Computed values

formula; system; functional; remark; result
bare Ru(0001); "reaction [C6H17N2Si]* + Ru(EtCp)(NC4H4) → EtCp* + [C6H17N2Si]Ru(NC4H4)* (Ru(EtCp)(NC4H4) = (ethylcyclopentadienyl)(pyrrolyl)ruthenium) at a full inhibitor layer of bis(dimethylamino)dimethylsilane (bound by SiMe2(NMe2)2 → SiC6H17N2* + ½ H2; 1.9 per nm²), 1.57 nm² cell"; rev-vdW-DF2//r²SCAN+rVV10; "not checked against measurements; from a constrained structure, not a true saddle"; "transition-state energy (relative to the separated reactants) 3.67 eV; activation barrier (from the adsorbed state) 4.30 eV"
amorphous SiO₂ with 4.1×10¹⁴ OH/cm²; "reaction [C7H17NO2Si]H* + Hf(NMe2)4 → [C7H17NO2Si]Hf(NMe2)3* + HNMe2 (Hf(NMe2)4 = tetrakis(dimethylamido)hafnium) at a full inhibitor layer of (3-aminopropyl)triethoxysilane (bound by APTES + H* → SiC7H18NO2* + C2H6O; 1.4 per nm²), less one molecule per cell,, simulation cell cross-section 1.45 nm²"; ωB97M-V//r²SCAN+rVV10; "not checked against measurements; one patch of a glass that a learned potential made; the slab has a lower form"; transition-state energy (relative to the separated reactants) -0.33 eV
amorphous SiO₂ network averaging 1/6 OH group per Si atom (model stoichiometry Si₃₆O₇₅H₆); reaction Si-O + NH3 → Si-NH2 + H-O of one molecule with one Si-O bond, arithmetic mean across 3 typical bonds; r²SCAN on r²SCAN+rVV10 geometries; "barely checked against measurements; the glass is a bond-switching model; probably about 0.2 eV too low, to judge by coupled cluster on molecules"; "transition-state energy (relative to the free gas and the empty glass) 1.86 eV; activation barrier (from the molecule's lowest state beside the bond) 1.94 eV"
hydroxylated monoclinic ZrO2(-111), with 4.5 bridging OH per nm²; reaction MoOCl4 → MoOCl3* + Cl*, 1.33 nm² cell; HSE06-D3(BJ)//r²SCAN+rVV10; r2SCAN+rVV10 missed its lab check on barriers; transition-state energy (relative to the separated reactants) -1.80 eV
clean copper (111) surface; "reaction HfI4 → HfI3* + I* at a full inhibitor layer of acetic acid (bound by AcOH → C2H3O2* + ½ H2; 6.7 per nm²), less one molecule per cell,, simulation cell cross-section 1.48 nm²"; optB88-vdW//r²SCAN+rVV10; "not checked against measurements; from a constrained structure, not a true saddle; the inhibitors move aside, over an unknown barrier; the top may be a constrained point on the way into the layer"; "transition-state energy (relative to the separated reactants) 0.00 eV; shift of the transition-state energy by the inhibitor (inhibited less uninhibited surface, each at its best site) 1.96 eV"
BPSG with an atomic ratio B:P:Si = 3:2:14 (modeled as Si₂₈B₆P₄O₇₅); reaction B-O + NH3 → B-NH2 + H-O of one molecule with one B-O bond, one typical scissile bond of 1.36 Å, first coordination shell of the attacked B: 3 O, of the leaving O: 1 B and 1 Si subtending 127°; r²SCAN on r²SCAN+rVV10 geometries; "barely checked against measurements; the glass is a bond-switching model; probably about 0.2 eV too low, to judge by coupled cluster on molecules"; "transition-state energy (relative to the free gas and the empty glass) 1.20 eV; activation barrier (from the molecule's lowest state beside the bond) 1.76 eV"
amorphous-phase HfO₂; reaction Hf-O + CH3OH → Hf-OCH3 + H-O of one molecule with one Hf-O bond, arithmetic mean across 2 typical bonds; PBE0-D3(BJ) on r²SCAN+rVV10 geometries; "barely checked against measurements; a learned potential made the glass; probably about 0.2 eV too low, to judge by coupled cluster on molecules; the search is unsure in glasses with a metal; many such bonds gave no path; the molecule may have easier ways to react; at some sites the attacked bond doesn't fully break; at some sites a higher saddle may lie on the way"; transition-state energy (relative to the free gas and the empty glass) 3.75 eV
clean tungsten (110) surface; "reaction WCl5 → WCl4* + Cl* at a full inhibitor layer of (dimethylamino)trimethylsilane (bound by SiMe3(NMe2) → SiC5H14N* + ½ H2; 2.0 per nm²), less one molecule per cell,, simulation cell cross-section 1.48 nm²"; rev-vdW-DF2//r²SCAN+rVV10; "not checked against measurements; from a constrained structure, not a true saddle"; "transition-state energy (relative to the separated reactants) -6.05 eV; activation barrier (from the adsorbed state) 0.19 eV"
a-Si₃N₄ with 4.3 NH₂/nm² and 4.3 NH/nm²; "reaction Mo(CO)6 → MoC6O6(NH2)* (in which the surface's Si-N bond parts, with what it took from the surface in brackets) at a full inhibitor layer of butylamine (bound by BuNH2 → C4H11N*; 1.7 per nm²), less one molecule per cell,, simulation cell cross-section 1.16 nm²"; r²SCAN+rVV10; "not checked against measurements; its edge-sharing tetrahedra may be unusually reactive; one patch of a glass that a learned potential made; the slab has a lower form"; "transition-state energy (relative to the separated reactants) 0.66 eV; activation barrier (from the adsorbed state) 1.26 eV; shift of the transition-state energy by the inhibitor (inhibited less uninhibited surface, each at its best site) -0.33 eV; reaction energy (from the separated reactants to the adsorbed products) -0.79 eV"
amorphous Al₂O₃ with 7.2×10¹⁴ OH/cm²; "reaction C6H4N3* + H2 → benzotriazole + H* at a full inhibitor layer of benzotriazole (bound by benzotriazole + OH* → C6H4N3* + H2O; 3.6 per nm²), simulation cell cross-section 1.11 nm²"; rev-vdW-DF2//r²SCAN+rVV10; "r2SCAN+rVV10 missed its lab check on layers' densities and losses; one patch of a glass that a learned potential made; other bonds change too; the slab has a lower form"; "transition-state energy (relative to the separated reactants) 1.54 eV; reaction energy (from the separated reactants to the adsorbed products) 0.54 eV; reaction energy (from the separated reactants to the separated products) 1.82 eV; desorption energy of the gaseous product 1.28 eV"
amorphous-phase Ta₂O₅; reaction Ta-O + H2O → Ta-OH + H-O of one molecule with one Ta-O bond, arithmetic mean across 3 typical bonds; r²SCAN+rVV10; "barely checked against measurements; a learned potential made the glass; probably about 0.2 eV too low, to judge by coupled cluster on molecules; the search is unsure in glasses with a metal; at some sites the attacked bond doesn't fully break; at some sites a higher saddle may lie on the way"; transition-state energy (relative to the free gas and the empty glass) 0.99 eV
amorphous SiCN:H with a hydrogen content of 39 at.% (simulation cell Si₃₆N₂₂C₂₈H₅₄); reaction Si-N + H2O → Si-OH + H-N of one molecule with one Si-N bond, one representative 1.77 Å bond, attacked Si coordinated by 1 N and 3 C, leaving N by 3 Si at 113° and 119° to that bond; PBE0-D3(BJ) on r²SCAN+rVV10 geometries; "barely checked against measurements; the glass is a bond-switching model; probably about 0.2 eV too low, to judge by coupled cluster on molecules"; "transition-state energy (relative to the free gas and the empty glass) 1.77 eV; activation barrier (from the molecule's lowest state beside the bond) 2.21 eV"
amorphous As2Se3; reaction As-Se + H2O → As-OH + H-Se of one molecule with one As-Se bond, at one 2.5 Å bond picked as typical, with the attacked As bonded to 3 Se, and the leaving Se to 2 As at an angle of 88° to the bond; PBE0-D3(BJ) on r²SCAN+rVV10 geometries; "barely checked against measurements; a learned potential made the glass; probably about 0.2 eV too low, to judge by coupled cluster on molecules; the attacked bond doesn't fully break"; "transition-state energy (relative to the free gas and the empty glass) 1.43 eV; activation barrier (from the molecule's lowest state beside the bond) 1.34 eV"
bare TiN(100) surface; "reaction Ru(chd)(CO)3 → Ru(chd)(CO)2* + CO* (Ru(chd)(CO)3 = tricarbonyl(1,3-cyclohexadiene)ruthenium) at a full inhibitor layer of butanal (bound by butanal → C4H7O* + ½ H2; 5.6 per nm²), simulation cell cross-section 1.78 nm²"; optB88-vdW//r²SCAN+rVV10; "not checked against measurements; a structure isn't fully relaxed; from a constrained structure, not a true saddle"; "transition-state energy (relative to the separated reactants) 4.57 eV; shift of the transition-state energy by the inhibitor (inhibited less uninhibited surface, each at its best site) 5.32 eV"
Si(100)-2×1:H, with a single H on every dimer atom; "reaction Si-H* + Ru(tmm)(CO)3 → Si-Ru(CO)3(tmm·H)* (Ru(tmm)(CO)3 = tricarbonyl(trimethylenemethane)ruthenium) at a full inhibitor layer of butylphosphonic acid (bound by BuPO3H2 + H* → PC4H10O3* + H2; 5.1 per nm²), simulation cell cross-section 1.18 nm²"; optB88-vdW//r²SCAN+rVV10; "not checked against measurements; a surface atom is drawn up, over an unknown barrier; from a constrained structure, not a true saddle; its electronic state is in doubt; other bonds change too"; "transition-state energy (relative to the separated reactants) 5.30 eV; activation barrier (from the adsorbed state) 5.91 eV; shift of the transition-state energy by the inhibitor (inhibited less uninhibited surface, each at its best site) 4.22 eV"